First-principles data

PBE0@PBE predicts that AlY$_2$N$_3$ in I4/mmm, tetragonal has a calculated smallest direct gap of 2.439 eV.
optB88-vdW predicts that Ba3HfSn2O9 in P4/mmm (-2% biaxial strain in the (001) plane) has a ΔE vs. the undeformed cell of 11.60 meV/atom and an average in-plane stress (tensile positive) of -6.556 GPa.